film of a-Zr0.9Hf0.1O1.71N0.19 on AlGaAs2 by dielectric-dependent PBE0 (remark: a learned potential made the glass; this method failed its lab check) → theoretical band gap of the dielectric 4.720 eV
film of a-In0.6Hf0.4O1.7 on GaN by dielectric-dependent PBE0 (remark: a learned potential made the glass) → theoretical band gap of the dielectric 3.769 eV